DFT results

r2SCAN+rVV10 gives a shorted capacitor of tetragonal (P4mm) BaTiO3 (001) between SrO-ended SrRuO3(001) electrodes (13 cation planes thick, ending in TiO2, cubic perovskite SrRuO3 strained to fit the film, abrupt single-domain model, planes counted from the interface that the polarization points away from) (remark: not checked against measurements) a density of states at the Fermi level in cation plane 13 of 0.061 per eV per cation.